First-principles data

Compound	Case	Functional	Remark	Hirshfeld (stockholder) charge of zirconium in the product [e]	Hirshfeld (stockholder) charge on the silicon atom at the site of reaction in the product [e]
gas-phase reaction Zr(N(CH3)2)4 + cyclo[NHSiH2NHSiH2] → Zr(NHSiH2NHSiH2N(CH3)2)(N(CH3)2)3	second reactant: a molecular model of a silazane ring of two Si; surface modeled: silicon nitride	ωB97X-D3(BJ)	the new group bends back onto the metal, which a surface may not allow	0.65	0.40